Simulation summary

Crystal, Space group, System, Theory, Specific surface energy [J/m^2]
CoCuAl5, R3m, "(11-20) surface, 4.2 Å film", DFT (r2SCAN), 1.33
BiTeS2O, P4/nmm, "(100) surface plane, 11.8 Å thick layer", DFT (r2SCAN), 0.37